Calculated properties

r2SCAN predicts that Ge3 Y1 [Cmcm, #63] has a cell volume per atom of 20.7 A^3/atom.